First-principles data

[r2SCAN] polar orthorhombic (Pca21) ZrO2 with Ce on 12.5% of the cation sites, (111) film at +2% biaxial strain, one quasi-random Zr28Ce4O64 cell, lowest unconstrained path found for polarization reversal in 32 formula units (remark: not checked against measurements; its saddle is one of uniform reversal): energy barrier for polarization reversal = 11.1 meV per formula unit
[ωB97M-V//ωB97X-D3(BJ)] vapor-phase oxidative addition (OA) step Ru(CH2CHCHCH2)(CO)2 + CH3CH2I → Ru(CH2CHCHCH2)(C2H5)I(CO)2 (remark: this method missed its lab check on activation energies; backside and radical paths weren't searched): enthalpy of the singlet transition state relative to the separated reactants at 298 K = 59.6 kJ mol⁻¹
[r²SCAN on r²SCAN+rVV10 geometries] vacancy of oxygen at the 180-degree domain wall on (010) in polar orthorhombic (Pca21) HfO2, with the tetragonal pattern reversed and the polar layers in register, which is locally Pbca, at +1% biaxial strain across the polar axis, charge +2, defect at (0.25, 0.75, 0.25) of the non-polar parent's cell, 3-fold O site, one defect per 53 Å² of wall (remark: not checked against measurements; uncorrected for its images' field, which can attract the wall): defect–wall interaction energy, with attraction counted as positive = -0.001 eV, defect energy offset between the two domains, magnitude = 0.000 eV
[rev-vdW-DF2] hydroxylated monoclinic ZrO2(001) slab carrying 7.5 bridging OH groups per square nanometer, band of the O-H stretch of hydrogen-bonded OH bonded to two Zr (the lower in wavenumber of 2 such; one mode per cell) at the reacting site after the step O-H* + SiMe3(NMe2) → O-SiMe3* + HNMe2, cell area 1.1 nm² (remark: such values missed their lab check in r2SCAN+rVV10; the product may have lower forms): harm. freq. = 3192 cm⁻¹
[RPBE//r²SCAN+rVV10] amorphous HfOF2, reaction Hf* + 4 F* + 3 C2H6(g) → Hf vacancy + HfF(C2H5)3(g) + 3 HF(g) at a top Hf atom (originally bonded to 6 F), 1.39 nm² surface cell (remark: r2SCAN+rVV10 missed its lab check on which materials etch; one site of one small amorphous model): overall reaction energy, normalized per atom removed = 8.24 eV
[r²SCAN on HSE06 geometries] HfSiO4 (I41/amd), La on Hf's site next to interstitial H, charge +2, spin 1, about C1 symmetry, nucleus: Hf with 8 O at 2.03 to 2.30 Å, 2.09 Å from the atom with the most spin (remark: the defect's images may have set the spin's place; the isotropic part lacks core polarization): isotropic hyperfine coupling constant of ¹⁷⁷Hf = -8.06 MHz, dipolar ¹⁷⁷Hf hyperfine coupling constant T (A∥ = a_iso + 2T) = -0.28 MHz
[r2SCAN] non-crystalline In–Ga–Zn oxide with [In]:[Ga]:[Zn] = 1:1:2, O atom (bonded to 2 In and 1 Zn; 3.36 Å from the defect) at an O vacancy holding one H (charge -1; as H on metal; the missing O was bonded to 2 In and 2 Zn; nearest metals Zn at 1.9 Å, In at 2.1 Å, Zn at 2.7 Å, In at 3.0 Å and Ga at 3.2 Å) (remark: not checked against measurements; a learned potential made the glass; metals trap two of the electrons, and in HSE06 such forms are almost never as stable as charge +1; without the cell's charged background, about 0.2 eV higher per unit of positive charge; with the core hole its sign may differ): initial-state O 1s core-level binding energy shift relative to the O average in the defect-free film = -0.23 eV, initial-state contribution to the O 1s binding energy shift, referenced to the same atom with no defect present = 0.04 eV
[ωB97X-D3(BJ)] transition state of the gas-phase protolysis Pt(MeCp)(CH3)I2 + HI → Pt(MeCp)I3 + CH4, S = 0 pathway: absolute value of the imaginary frequency = 859 cm⁻¹, bond length d_Pt–H of the additional bond between the two reacting species = 2.00 angstrom, Mayer bond order (MBO) of the additional Pt–H bond linking the reactants = 0.13, q_Hirshfeld (first reactant fragment) = 0.44 e
[r²SCAN on HSE06 geometries] diamond cubic Si (Fd-3m), Zn on Si's site next to interstitial Na, charge 0, spin 1/2, about Cs symmetry, nucleus: Zn with 4 Si at 2.29 to 2.71 Å and 1 Na at 2.50 Å, part of the defect, 2.71 Å from the atom with the most spin (remark: probably depends on the cell's size): ⁶⁷Zn quadrupolar coupling constant C_Q = 37.1 MHz, atomic spin population (Voronoi partitioning) = 0.080 electrons
[r2SCAN] WSi2 (C11b), (112)[1-10] symmetric tilt GB, Ru on Si site, segregation site: most open Si, boundary area per solute atom = 0.82 nm² (remark: not checked against measurements): ΔE_seg from a substitutional site in bulk WSi2 (negative = attractive) = -1.07 eV
[B3LYP-D4/C-PCM] first transition state in the aqueous oxidation of the Ge-Ge bond of Ge(GeH3)(OH)F-GeH3 (a cluster model of germanium) by peracetic acid, 3 further explicit waters, etchant at 1 mol/L, multistep oxidation; at this point: Ge-O forms and 3 H transfers: Ge–Ge_LG distance (LG: leaving group) = 2.449 angstrom, absolute value of the imaginary frequency = 481 cm⁻¹, forming Ge–O bond distance = 2.405 angstrom, ∠(forming bond, bond to LG) = 83 deg
[harmonic transition-state theory on optB88-vdW//rev-vdW-DF2] elementary step Si(CH3)3(OH)* + * → Si(CH3)3* + OH* on W(110) (remark: the same calculation in rev-vdW-DF2 missed its lab check on barriers): log₁₀ of the forward rate constant k_f (s⁻¹) at 200 °C = 4.0, log₁₀ of the forward rate constant k_f (s⁻¹) at 300 °C = 5.2, log₁₀ of the forward rate constant k_f (s⁻¹) at 400 °C = 6.1, log10(k_rev/s⁻¹) at 300 °C, per site at unit coverages = 2.9, reactive sticking coefficient at 300 °C (log10) = -2.2
[rev-vdW-DF2] atomic C on the Al/Ru-terminated RuAl(110) surface, 1.3 C atoms/nm², most stable site: vertical position of C above the clean surface's outermost atoms = 1.11 angstrom, C–Ru NN distance = 1.86 angstrom, q_Bader(C) = -0.81 e
[r2SCAN] sphalerite (zinc sulfide), Au-on-Zn substitution, total spin moment of 2 μB in the +1 charge state and 1 μB in the 0 charge state: configuration coordinate displacement ΔQ for the +1/0 transition = 2.94 amu^½ Å, largest single-atom relaxation between charge states +1 and 0 = 0.17 angstrom
[DD-RSH-CAM] ordered In0.25Al0.75P (P-43m, cubic), Be-on-In substitution, atomically ordered alloy: d_min(Be–P), q = -1 = 2.23 angstrom, Δr(Be) from the lattice site, q = -1 = 0.01 angstrom
[rev-vdW-DF2] transition state for H penetration into the Cu(100) surface, most weakly bound H adatom at a coverage of 15.4 atoms/nm² (9 per cell), the rest remaining adsorbed, between its most stable surface site and its most stable subsurface site within 2.15 Å of the surface (remark: the saddle leads to a state with another adatom moved): vertical position of H above the clean surface's outermost atoms = -0.65 angstrom, H–Cu NN distance = 1.69 angstrom, r(H···H) to the closest other H in the layer = 2.44 angstrom, q_Bader(H) = -0.24 e
[DD-PBE0] O_i in a-In-Ga-Zn-O (In:Ga:Zn = 5:1:6), at a site where it rests at charge 0 as a peroxide ion, with O bonded to In at 2.17 Å, Zn at 2.21 Å, In at 2.55 Å, and O bonded to In at 2.13 Å, In at 2.38 Å, In at 2.41 Å (remark: a learned potential made the glass; not checked against measurements, and a related check on crystals missed; a single hole may be bound too weakly; one site in one model; a lower form of another sort isn't counted): effective two-electron correlation energy (U_eff) = -1.34 eV
[PBEsol] antipolar orthorhombic (Pbca) ZrO2 with Ca on 6.25% of the cation sites and compensating vacancies on 3.12% of the O sites, clamped to the polar phase's (001) plane at 0% biaxial strain, in its own lowest orientation, one quasi-random Zr30Ca2O62 cell (remark: not checked against measurements): min(a_pc, b_pc, c_pc) = 5.079 angstrom, intermediate edge length of the pseudocubic cell = 5.112 angstrom, pseudocubic long-axis length = 5.206 angstrom
[r²SCAN+rVV10] fluorinated anatase TiO2 (101) with 5.2 terminal F per nm² plus 5.2 bridging F per nm², C atom (bonded to H and 2 C; one of 3 alike) of intact adsorbed pyridine, at a coverage of 0.86/nm²: internuclear distance of the carbon-hydrogen bond = 1.08 angstrom, shortest C–C bond length = 1.38 angstrom, C-C bond length (max) = 1.39 angstrom, perpendicular height above the outermost heavy atom of the adsorbate-free substrate = 2.6 angstrom
[harmonic transition-state theory on r²SCAN+rVV10//rev-vdW-DF2] the reaction Ru(Me-amd)2(CO)2* + H* → Ru(Me-amd)(CO)2* + HMe-amd* on Ru(0001), HMe-amd: N,N'-dimethylacetamidine, Me-amd: N,N'-dimethylacetamidinate (remark: the same calculation in rev-vdW-DF2 missed its lab check on barriers; the saddle is only one stage's, and another may be higher; the barrier may be far too high, as the path may not begin at the reactant's lowest pose; DFT didn't follow the whole path): lg(k_f/s⁻¹) at 200 °C, site-normalised, unit coverages = -6.3, lg(k_f/s⁻¹) at 300 °C, site-normalised, unit coverages = -2.5, lg(k_f/s⁻¹) at 400 °C, site-normalised, unit coverages = 0.2
[HSE06] wurtzite aluminum nitride, Al vacancy neighboring a Zn-on-Al substitution, most stable configuration of each charge state (remark: the pair may not be bound; not checked against measurements): lowest diagonal component of the elastic dipole tensor in its principal axes, for charge state -2 and a Fermi level at the valence band edge (positive if it swells the crystal) = -2.6 eV, intermediate principal value of the force dipole tensor (elastic dipole, positive for dilation of the crystal) in the -2 charge state, E_F at the valence band top = 18.8 eV, P_max(q = -2, E_F = E_VBM), largest eigenvalue of the elastic dipole tensor (positive = expansion) = 22.0 eV
[r²SCAN with semicore states] amorphous In-Zn oxide (In:Zn = 2:1), In atom (bonded to 5 O at 2.04 to 2.29 Å), defect-free, quenched sample 8 (remark: such values missed their lab check, which had only other elements; a learned potential made the glass): ¹¹⁵In quadrupolar coupling constant C_Q = -331 MHz
[optB86b-vdW on r²SCAN geometries] N5Ta4 (I4/m, tetragonal), Sc impurity, chemical potentials bounded by the elemental phases or spontaneous vacancy formation, competing compounds not considered (remark: not checked against measurements; this route is in doubt): equilibrium E_a for interstitial diffusion from the ground-state site, Ta-rich = 5.37 eV, equilibrium E_a for interstitial diffusion from the ground-state site, N-rich = 7.83 eV
[PBEsol ΔSCF on r²SCAN+rVV10 geometries] hydroxylated α-Al2O3(0001) slab carrying 15.3 bridging OH groups per square nanometer of surface, Al atom (in C2H6Al; bonded to 2 C, and to 2 O of the surface) of the adsorbed product of the step O-H* + AlMe3 → O-AlMe2* + CH4, at a coverage of 0.73/nm² (remark: not checked against measurements; the product may have lower forms): Al 2p3/2 binding energy shift relative to Al bonded to 3 C in gas-phase trimethylaluminum = -2.15 eV